compound, space group, case, theory, remark, result
bare InP(110), -, "band of the antisymmetric C-H stretch of CH3 bonded to N (the higher in wavenumber of 2 such; 2 modes per cell) at the reacting site after the step SiMe3(NMe2) → SiMe3* + NMe2*, simulation cell of 1.5 nm²", DFT (PBEsol), the product may have lower forms, harmonic vibrational frequency (intensity-weighted average) 2969 cm^-1
hexagonal lanthanum sesquioxide, -, "C_O defect, total magnetic moment 1 μB for q = -1 and 0 μB for q = -2", HSE06 hybrid DFT, the host also self-traps holes; such energies were too low in their lab check, vertical emission energy for recombination of a valence band hole with the defect in charge state -2 2.89 eV; E_abs for hole photoemission to the valence band from q = -1 (vertical) 4.35 eV
the reaction Rh(cod)(Cp)* → Rh(cod)* + (Cp)* on Rh(211) precovered with 7.9 O per nm², -, "1.78 nm² cell, cod: 1,5-cyclooctadiene", harmonic transition-state theory on RPBE//rev-vdW-DF2, "the surface itself rearranges; the layer rearranges into a higher form than its reference, and a lower one may exist; an adsorbate's ring lies on the surface, and has nearly left its metal; may be too fast, as any rise to the separated fragments isn't counted; the reactant is unbound in this method, so this means little", log10 of the forward rate constant in s⁻¹ at 200 °C 13.0; log10 of the forward rate constant in s⁻¹ at 300 °C 13.1; log10 of the forward rate constant in s⁻¹ at 400 °C 13.1
Mo2C (molybdenum hemicarbide), "Pbcn, orthorhombic", "beryllium impurity atoms dissolved, chemical potentials bounded by the elemental phases or spontaneous vacancy formation, competing compounds not considered", optB86b-vdW on r2SCAN geometries, not checked against measurements, "activation energy for interstitial diffusion at equilibrium under Mo-rich conditions, referenced to the most stable site 2.32 eV; activation energy for interstitial diffusion at equilibrium under C-rich conditions, referenced to the most stable site 2.60 eV"
a-Ga-Zn-O (cation ratio Ga:Zn = 5:1), -, "O atom (bonded to 2 Ga and 2 Zn at 1.85 to 2.13 Å), defect-free, melt-quenched sample 6", LAK on r2SCAN geometries, such values missed their lab check; a learned potential made the glass, ¹⁷O quadrupolar coupling constant C_Q 3.48 MHz
gaseous IrCp(CNMe), -, name: (cyclopentadienyl)(methyl isocyanide)iridium, G0W0@ωB97X-D3(BJ)//ωB97X-D3(BJ), not checked against measurements; a ground state's spin is unsure, "binding energy of occupied level 13, counted from the highest, with levels of like energy grouped 13.7 eV; binding energy of occupied level 14, counted from the highest, with levels of like energy grouped 13.9 eV; binding energy of occupied level 15, counted from the highest, with levels of like energy grouped 15.0 eV; binding energy of occupied level 16, counted from the highest, with levels of like energy grouped 16.1 eV; binding energy of occupied level 17, counted from the highest, with levels of like energy grouped 17.5 eV; binding energy of occupied level 18, counted from the highest, with levels of like energy grouped 17.8 eV"
4H-SiC, P63mc, "Nb on Si's site, 4H polytype, quasi-cubic (k) Si site, charge -1, 2 unpaired electrons, no free-carrier scattering, 1e20 defects/cm³, averaged over directions", PBEsol (partly with r2SCAN force constants) + T-matrix and Boltzmann transport, "the same calculation in r2SCAN missed its lab check on dopants that give free carriers; leaves out scattering by the defect's spin or reorientation; rough, as its electronic state depends on the k-points; sensitive to a small gap between the defect's levels", κ_lat at 300 K with the defects modeled as pure mass disorder 186 W/m-K
"polar o-phase ZrO2 (Pca21, No. 29) with S at an anion-site fraction of 1.56%", -, "fully relaxed (zero stress), Zr32O63S supercell, single ferroelectric domain, Voigt axes 1 ∥ long lattice vector and 3 ∥ P counted from fluorite", DFT (PBEsol), not checked against measurements, elastic stiffness C44 78 GPa; elastic stiffness C55 84 GPa; elastic stiffness C66 117 GPa
gaseous VEt3(OH), -, name: triethyl(hydroxo)vanadium, binary-encounter-Bethe (BEB) theory on G0W0 levels//ωB97X-D3(BJ), not checked against measurements, Maxwellian electron-impact ionization rate coefficient at T_e = 2 eV 7.4e-16 m³/s; Maxwellian electron-impact ionization rate coefficient at T_e = 3 eV 5.6e-15 m³/s; Maxwellian electron-impact ionization rate coefficient at T_e = 5 eV 3.5e-14 m³/s; Maxwellian electron-impact ionization rate coefficient at T_e = 10 eV 1.8e-13 m³/s
a-Ga-Zn-O (cation ratio Ga:Zn = 1:5), -, "Zn atom (bonded to 4 O; 3.39 Å from the defect) at an O vacancy (charge 0; the missing O was bonded to 2 Ga and 1 Zn; nearest metals Ga at 1.5 Å, Ga at 1.5 Å, Zn at 2.1 Å, Zn at 3.0 Å and Zn at 3.4 Å)", r2SCAN meta-GGA, "such values missed their lab check; a learned potential made the glass; the sign means little, as η is near 1", QCC C_Q for Zn-67 17.6 MHz; asymmetry η_Q of the quadrupole coupling tensor 0.94
"substitutional B on the Si sublattice with added H, close to the interface of SiO2 on Si(001) (model 3)", -, 1.8 Å from interface 1 on the Si side, HSE06 hybrid DFT, one site in one model; the defect moves or rebonds away from this site; its depth differs with its charge, net spin magnetic moment in charge state -2 0.00 Bohr magnetons
the gas-phase dissociative electron attachment e⁻ + SiF3(hmds) → SiF3 + hmds⁻, -, hmds: bis(trimethylsilyl)amido, B2GP-PLYP-D3(BJ)//ωB97X-D3(BJ), not checked against measurements, thermodynamic energy threshold E_thr at 0 K 2.78 eV